{"compound": "monoclinic HgWCl6", "space_group": "C2/m, No. 12", "method": "r2SCAN+U+rVV10", "shortest W–Cl bond length [angstrom]": 2.30, "shortest Hg–Cl bond length [angstrom]": 2.62}
{"compound": "Mg2Ag2Ga3", "space_group": "C2/m", "method": "r2SCAN meta-GGA", "nearest-neighbour Ga–Ga distance [angstrom]": 2.56, "shortest Ag–Ga bond length [angstrom]": 2.61, "shortest Mg–Ag bond length [angstrom]": 2.90}